Calculated properties

1. model SiOCH: methylated a-SiO2, 2.8 Si-CH3 nm⁻², 1.4 OH nm⁻², reaction [C9H17N2]* + Ru(tmm)(CO)3 → [C9H17N2]Ru(tmm)(CO)2* + CO (Ru(tmm)(CO)3 = tricarbonyl(trimethylenemethane)ruthenium) at a full inhibitor layer of 1,3-diisopropylimidazol-2-ylidene (bound by IiPr + H* → C9H17N2*; 0.7 per nm²), 1.45 nm² supercell, gas pressure 10 Pa: transition-state theory on r²SCAN+rVV10 (remark: not checked against measurements; a higher saddle may lie on the way; a product has no bond to the surface, and might desorb; an upper limit; assumes that the by-product leaves freely; from a constrained structure, not a true saddle; one patch of a glass that a learned potential made; the final products' energy is unknown; the slab may have a lower form; with estimated vibrations) common logarithm of the net per-site reaction rate in s⁻¹ at 150 °C, competition from other reactions ignored -24.9, common logarithm of the net per-site reaction rate in s⁻¹ at 250 °C, competition from other reactions ignored -20.3, common logarithm of the net per-site reaction rate in s⁻¹ at 350 °C, competition from other reactions ignored -17.1
2. pristine Ru(0001), H2O adsorbed on a full inhibitor layer of butyl(dimethylamino)dimethylsilane (bound by SiMe2(nBu)(NMe2) → SiC8H20N* + ½ H2; 1.9 per nm²), 1.57 nm² surface unit cell: r²SCAN+rVV10 minimum interatomic distance between O of the adsorbed molecule and Ru of the substrate surface 2.38 angstrom, adsorbate net charge from Bader analysis -0.02 e
3. amorphous HfO2 with 6.7 OH per nm², reaction Hf(NMe2)4 → HfC8H24N4(H)* (in which the surface's O-H bond parts, with what it took from the surface in brackets; Hf(NMe2)4 = tetrakis(dimethylamido)hafnium) at a full inhibitor layer of butyltrihydroxysilane (bound by Si(nBu)(OH)3 + OH* → SiC4H11O3* + H2O; 4.2 per nm²), 1.19 nm² cell: ωB97M-V//r²SCAN+rVV10 (remark: not checked against measurements; from a constrained structure, not a true saddle; one patch of a glass that a learned potential made; the reference layer relaxed to a lower form; the top may be a constrained point on the way into the layer) transition-state energy relative to the separated reactants -0.09 eV
4. pristine Cu(111), reaction HfCl4 → HfCl3* + Cl* at a full inhibitor layer of butylamine (bound by BuNH2 → C4H10N* + ½ H2; 6.1 per nm²), 1.48 nm² surface unit cell: r²SCAN+rVV10 (remark: not checked against measurements; an inhibitor lifts off the surface, over an unknown barrier; from a constrained structure, not a true saddle; includes a rearrangement of the surface; the inhibitors move aside, over an unknown barrier; the top may be a constrained point on the way into the layer) transition-state energy relative to the separated reactants 0.42 eV, change in transition-state energy on inhibition, inhibited minus uninhibited, most favourable site on each surface 1.53 eV
5. TiN(111), with a full layer of NH in the places of the next N, reaction Ru(dmbd)(CO)3 → Ru(dmbd)(CO)2* + CO (Ru(dmbd)(CO)3 = tricarbonyl(2,3-dimethylbutadiene)ruthenium), 0.93 nm² cell: r²SCAN+rVV10 (remark: the saddle may be that of another motion) QTAIM charge of the reacting N atom at the transition state -1.46 e, QTAIM charge of the reacting H atom at the transition state 0.38 e, QTAIM charge of the reacting Ru atom at the transition state 0.71 e, QTAIM charge of the reacting C atom at the transition state 1.16 e
6. bare W(110), H2O adsorbed on a full inhibitor layer of diethyl sulfide (bound by Et2S → C2H5S* + C2H5*; 2.7 per nm²), 1.48 nm² cell: transition-state theory on optB88-vdW//r²SCAN+rVV10 (remark: r2SCAN+rVV10 missed its lab check on layers' densities and losses; the reference surface relaxed to a lower form) Arrhenius activation energy for molecular desorption (250 °C) 0.24 eV, 150 °C rate constant for desorption as the intact molecule, as log10(k/s⁻¹) 12.3, 250 °C rate constant for desorption as the intact molecule, as log10(k/s⁻¹) 12.9